First-principles data

HSE06 predicts that InNiY2 (P4/mmm, no. 123) (remark: doubtful) has a ⟨vF⟩ of 6.629 10⁵ m/s.
OFR2 predicts that TaAl3 (P4/mmm) has a ⟨vF⟩ of 6.241 10⁵ m/s.
HISS gives AgPt2Zn (P4/mmm, no. 123) (under 6 GPa pressure) (remark: doubtful) a ⟨vF⟩ of 12.81 10⁵ m/s.
HSEsol predicts that CuInTiZr (P4mm, no. 99) (remark: doubtful) has a ⟨vF⟩ of 2.987 10⁵ m/s.
LDA predicts that LaHfPd2 (P4/mmm) (remark: doubtful) has a ⟨vF⟩ of 3.901 10⁵ m/s.
HSE06 gives CuGaZn2 (P4/mmm, no. 123) (remark: doubtful) a ⟨vF⟩ of 12.03 10⁵ m/s.
rMS-RPBEl predicts that BaNa2Y (P4/mmm) (remark: doubtful) has a ⟨vF⟩ of 2.247 10⁵ m/s.
PBEsol predicts that HfTi2Zn (P4/mmm, no. 123) (remark: doubtful) has a ⟨vF⟩ of 2.036 10⁵ m/s.